crystal & symmetry & method & remark & mixing energy relative to MgSiN$_2$ and MgSnN$_2$ in the P3m1 structure [meV per atom] \\
\hline
Mg$_4$SnSi$_3$N$_8$ & P3m1 & HSE06+D3(BJ)-ATM & doubtful: it includes the strain energy of another functional's geometry & -5.966 \\
Mg$_2$SnSiN$_4$ & Pm & DFT (PBEsol) & doubtful: it includes the strain energy of another functional's geometry & -6.169 \\